Task: estimate the r2SCAN+U result for LiPdCrO4 in Imma.
Answer: calculated E$_g$ (direct) 1.05 eV

Q: What does r2SCAN+U give for Ba$_3$Mn$_2$ScO$_9$ in P$\bar{3}$m1?
A: The O 2p PDOS per atom integrated over occupied states is 5.1 and the O 2p-band center vs. E$_F$ (occupied states) is -1.99 eV.

Q: What does r2SCAN+U give for Na$_4$Ni(P$_2$O$_7$)F$_2$ in Imma?
A: The mean Ni spin moment together with the spin it induces in its surroundings is 2 Bohr magnetons.

Q: What does r2SCAN+rVV10 shifted to the HSE06 gap give for Cs$_3$Sm$_3$PuS$_8$ in R$\bar{3}$m?
A: The refractive index n (λ → ∞) is 2.15, the optical permittivity ε$_{opt}$ is 4.61, the optical constant n at 589 nm is 2.35, the long-wavelength Δn is 0.165, the Δn at 589 nm is 0.340 and the photon energy hν at the 1 per micron onset of direct absorption is 2.15 eV.

Q: What does HSE06 give for gadolinium aluminum garnet (Gd$_3$Al$_5$O$_{12}$)?
A: The calculated energy gap is 5.99 eV.
Experimentally, Gd3Al5O12 (Ia-3d) has an optical gap of 5.87 eV (garnet, UV/vis absorption).

Q: What does HSE06 give for ordered Na$_2$AgSb$_{0.5}$P$_{0.5}$ in Amm2?
A: The calculated E$_g$ (direct) is 1.18 eV, the calculated band gap with SOC is 1.12 eV and the calculated direct band gap with SOC is 1.15 eV.

Q: What does r2SCAN give for Ti4CuC2S in P-6m2?
A: The K is 161 GPa.

Q: What does r2SCAN+U give for Mg$_2$VO$_2$(BO$_3$) in Pbam?
A: The electron DOS effective mass is 10 mₑ, the CB effective density of states at 300 K is 8.1e+20 per cm³, the ΔE to next CB (same spin) is 0.00 eV, the effective hole mass is 11 mₑ, the m*$_{DOS}$,h is 12 mₑ and the valence-band effective DOS at 300 K is 1e+21 per cm³.

Q: What does r2SCAN give for thiospinel CuHf$_2$S$_4$?
A: The ε″ (interband, 3 eV) is 5.6 and the ε″ (interband, 5 eV) is 6.0.

Q: What does r2SCAN+rVV10 give for ordered K$_{0.4}$Na$_{0.6}$I in C2/m?
A: The average Bader volume of K is 23.3 Å^3, the average Bader volume of Na is 10.5 Å^3 and the average Bader volume of I is 59.0 Å^3.

Q: What does r2SCAN+U+rVV10 give for CeMnI$_6$ in P$\bar{3}$1m?
A: The magnetisation μ$_{0M}$ is 0.18 T.

Task: estimate the r2SCAN result for MnPt$_7$Ge$_2$Bi$_2$ in I4/mmm.
Answer: bulk modulus 133 GPa

Q: What does r2SCAN+rVV10 give for Ba$_2$SrZn$_2$Ge$_2$ in R$\bar{3}$m?
A: The number of interstitial electrons per formula unit is 0.14.

Task: estimate the r2SCAN result for PrP2 in P21/c.
Answer: DOS at E$_F$ 0.035 per eV per atom

Q: What does r2SCAN+rVV10 shifted to the HSE06 gap give for GdAsTe in Pnma?
A: The refractive index at 589 nm for light polarized along a is 4.60, the n$_b$(589 nm) is 4.54 and the refractive index n$_c$ at 589 nm is 3.74.

Q: What does r2SCAN give for U2TiS5 in Pnma?
A: The mean Bader effective charge Q$_B$ of U is 1.96 e, the mean Bader effective charge Q$_B$ of Ti is 1.79 e and the mean Bader effective charge Q$_B$ of S is -1.14 e.

Task: estimate the r2SCAN result for V$_5$Mo$_7$ in C2/m.
Answer: plasma frequency ω$_p$ 6.59 eV, v$_F$,rms 6.59 ×10⁵ m/s, ρλ 7.91 ×10⁻¹⁶ Ω m², min. plasma freq. 6.24 eV, largest principal value of ω$_p$ 7.07 eV and ρλ product along the best axis 6.89 ×10⁻¹⁶ Ω m²

Q: What does r2SCAN give for LaHfIr in P4/nmm?
A: The Ir 5d PDOS per atom integrated over occupied states is 7.9 and the Ir 5d-band center vs. E$_F$ (occupied states) is -3.03 eV.

Task: estimate the r2SCAN result for Li2BaIn2Sn2 in R-3m.
Answer: Ba 5p PDOS per atom integrated over occupied states 6.0, Ba 5p-band center vs. E$_F$ (occupied states) -14.57 eV, In 5s PDOS per atom integrated over occupied states 1.1, In 5s-band center vs. E$_F$ (occupied states) -6.64 eV, In 5p PDOS per atom integrated over occupied states 2.4 and In 5p-band center vs. E$_F$ (occupied states) -3.56 eV

Task: estimate the r2SCAN+rVV10 result for SrCuBiSb in P4/nmm.
Answer: CIELAB lightness L* 71, a* 13, color parameter b* 20 and C* (CIELAB color) 24

Q: What does r2SCAN give for PdPtIn in C2/m (remark: metallic, and in good metals electrons carry most of the heat)?
A: The κ$_{el}$ at 300 K from the Wiedemann–Franz relation is 94 W/m·K, the bulk-to-shear modulus ratio is 3.22, the longitudinal wave velocity is 4.15 km s⁻¹, the v$_t$ is 1.94 km s⁻¹, the average sound velocity is 2.19 km s⁻¹, the θ$_D$ is 256 K and the glass limit of κ$_{lat}$ is 0.69 W/m·K.

Q: What does r2SCAN give for La$_4$PtS$_7$ in C2/m?
A: The ε″ (interband, 0.5 eV) is 0.31, the ε″ (interband, 0.75 eV) is 0.46, the ε″ (interband, 1 eV) is 1.2, the ε″ (interband, 1.25 eV) is 0.94, the ε″ (interband, 1.5 eV) is 1.1 and the ε″ (interband, 2 eV) is 0.97.

Task: estimate the r2SCAN result for FeCo$_7$ in P4/mmm.
Answer: formation energy from the elements -0.01 eV/atom

Task: estimate the r2SCAN result for MgTaCoRu in F-43m.
Answer: shear modulus 102 GPa, elastic modulus (E) 257 GPa, negative ratio of transverse to axial strain 0.26, volumetric mass density 10.6 g/cm3, K 178 GPa and universal anisotropy 0.00